First-principles data

Task: estimate the r2SCAN+rVV10 result for TlInSnBr6 (space group P312).
Answer: electric field gradient V_zz at Sn 1.60 ×10²¹ V/m², Sn-site field-gradient asymmetry parameter 0.00, electric field gradient V_zz at Br -21.2 ×10²¹ V/m², Br-site field-gradient asymmetry parameter 0.98, Br quadrupolar coupling constant C_Q (absolute value) 158 MHz and highest nuclear quadrupole resonance frequency of bromine 90.9 MHz

Task: estimate the r2SCAN+rVV10 result for Ba8CuN2 (space group C2/m).
Answer: electric field gradient V_zz at Cu 3.71 ×10²¹ V/m², Cu-site field-gradient asymmetry parameter 0.70, Cu quadrupolar coupling constant C_Q (absolute value) 19.7 MHz, highest nuclear quadrupole resonance frequency of copper 10.6 MHz, electric field gradient V_zz at N -0.50 ×10²¹ V/m² and N-site field-gradient asymmetry parameter 0.97

Q: What does r2SCAN+rVV10 give for CsRbMoSeS2 (space group C2/m)?
A: The electric field gradient V_zz at Cs is 3.29 ×10²¹ V/m², the Cs-site field-gradient asymmetry parameter is 0.08, the Cs quadrupolar coupling constant C_Q (absolute value) is 0.273 MHz, the highest nuclear quadrupole resonance frequency of cesium is 0.058 MHz, the electric field gradient V_zz at Rb is 2.40 ×10²¹ V/m² and the Rb-site field-gradient asymmetry parameter is 0.13.

Q: What does r2SCAN+U give for potassium vanadyl phosphate (space group P2_12_12_1)?
A: The electric field gradient V_zz at K is -1.59 ×10²¹ V/m², the K-site field-gradient asymmetry parameter is 0.13, the K quadrupolar coupling constant C_Q (absolute value) is 2.32 MHz, the highest nuclear quadrupole resonance frequency of potassium is 1.16 MHz, the electric field gradient V_zz at V is 6.48 ×10²¹ V/m² and the V-site field-gradient asymmetry parameter is 0.14.

Q: What does r²SCAN give for ordered ScHf0.5Ti0.5As2 (space group P2/m)?
A: The electric field gradient V_zz at Hf is -2.94 ×10²¹ V/m², the Hf-site field-gradient asymmetry parameter is 0.09, the Hf quadrupolar coupling constant C_Q (absolute value) is 240 MHz, the highest nuclear quadrupole resonance frequency of hafnium is 51.3 MHz, the electric field gradient V_zz at Ti is 1.47 ×10²¹ V/m² and the Ti-site field-gradient asymmetry parameter is 0.65.

Q: What does r²SCAN give for Ca2Y2Pd3 (space group R-3m)?
A: The electric field gradient V_zz at Ca is -1.62 ×10²¹ V/m², the Ca-site field-gradient asymmetry parameter is 0.00, the Ca quadrupolar coupling constant C_Q (absolute value) is 1.59 MHz, the highest nuclear quadrupole resonance frequency of calcium is 0.341 MHz, the electric field gradient V_zz at Y is 5.34 ×10²¹ V/m² and the Y-site field-gradient asymmetry parameter is 0.00.

Q: What does r²SCAN give for K2Cu3CdF12 (space group R-3m)?
A: The electric field gradient V_zz at K is -0.39 ×10²¹ V/m², the K-site field-gradient asymmetry parameter is 0.85, the K quadrupolar coupling constant C_Q (absolute value) is 0.563 MHz, the highest nuclear quadrupole resonance frequency of potassium is 0.313 MHz, the electric field gradient V_zz at Cu is -9.41 ×10²¹ V/m² and the Cu-site field-gradient asymmetry parameter is 0.08.

Task: estimate the r2SCAN+rVV10 result for La5Si2Bi2 (space group Cmce).
Answer: electric field gradient V_zz at Si 3.16 ×10²¹ V/m², Si-site field-gradient asymmetry parameter 0.11, electric field gradient V_zz at Bi 12.0 ×10²¹ V/m², Bi-site field-gradient asymmetry parameter 0.16, Bi quadrupolar coupling constant C_Q (absolute value) 123 MHz and highest nuclear quadrupole resonance frequency of bismuth 20.4 MHz

Q: What does r²SCAN give for FeIr3Al4 (space group I4/mmm)?
A: The electric field gradient V_zz at Fe is 0.63 ×10²¹ V/m², the Fe-site field-gradient asymmetry parameter is 0.00, the electric field gradient V_zz at Al is 0.25 ×10²¹ V/m², the Al-site field-gradient asymmetry parameter is 0.95, the Al quadrupolar coupling constant C_Q (absolute value) is 0.892 MHz and the highest nuclear quadrupole resonance frequency of aluminum is 0.238 MHz.

Task: estimate the r2SCAN+U+rVV10 result for MnPdCl6 (space group P-31m).
Answer: electric field gradient V_zz at Mn -1.38 ×10²¹ V/m², Mn-site field-gradient asymmetry parameter 0.00, Mn quadrupolar coupling constant C_Q (absolute value) 11.0 MHz, highest nuclear quadrupole resonance frequency of manganese 3.31 MHz, electric field gradient V_zz at Cl 25.9 ×10²¹ V/m² and Cl-site field-gradient asymmetry parameter 0.42

Task: estimate the r²SCAN result for Sr2Ca6Mg (space group P-6m2).
Answer: electric field gradient V_zz at Mg -0.73 ×10²¹ V/m², Mg-site field-gradient asymmetry parameter 0.00, Mg quadrupolar coupling constant C_Q (absolute value) 3.50 MHz and highest nuclear quadrupole resonance frequency of magnesium 1.05 MHz

Task: estimate the r2SCAN+rVV10 result for Ag2PbRuBr8 (space group P2/m).
Answer: electric field gradient V_zz at Ag -1.70 ×10²¹ V/m², Ag-site field-gradient asymmetry parameter 0.67, electric field gradient V_zz at Pb 15.4 ×10²¹ V/m², Pb-site field-gradient asymmetry parameter 0.21, electric field gradient V_zz at Ru 9.23 ×10²¹ V/m² and Ru-site field-gradient asymmetry parameter 0.59

Task: estimate the r²SCAN result for YScMgRu (space group P4mm).
Answer: electric field gradient V_zz at Y -0.82 ×10²¹ V/m², Y-site field-gradient asymmetry parameter 0.00, electric field gradient V_zz at Sc 1.93 ×10²¹ V/m², Sc-site field-gradient asymmetry parameter 0.00, Sc quadrupolar coupling constant C_Q (absolute value) 10.3 MHz and highest nuclear quadrupole resonance frequency of scandium 2.20 MHz

Q: What does r²SCAN give for HfTaCN (space group R3m)?
A: The electric field gradient V_zz at Hf is 3.02 ×10²¹ V/m², the Hf-site field-gradient asymmetry parameter is 0.00, the Hf quadrupolar coupling constant C_Q (absolute value) is 246 MHz, the highest nuclear quadrupole resonance frequency of hafnium is 52.7 MHz, the electric field gradient V_zz at Ta is -1.80 ×10²¹ V/m² and the Ta-site field-gradient asymmetry parameter is 0.00.

Q: What does r²SCAN give for CsGaBP2O8(OH) (space group P21/c)?
A: The electric field gradient V_zz at Cs is 5.78 ×10²¹ V/m², the Cs-site field-gradient asymmetry parameter is 0.78, the Cs quadrupolar coupling constant C_Q (absolute value) is 0.479 MHz, the highest nuclear quadrupole resonance frequency of cesium is 0.096 MHz, the electric field gradient V_zz at Ga is -2.19 ×10²¹ V/m² and the Ga-site field-gradient asymmetry parameter is 0.65.

Task: estimate the r2SCAN+U result for BaAg2NpBr8 (space group P-1).
Answer: electric field gradient V_zz at Ag -8.59 ×10²¹ V/m², Ag-site field-gradient asymmetry parameter 0.66, electric field gradient V_zz at Ba 8.61 ×10²¹ V/m², Ba-site field-gradient asymmetry parameter 0.51, Ba quadrupolar coupling constant C_Q (absolute value) 49.1 MHz and highest nuclear quadrupole resonance frequency of barium 25.6 MHz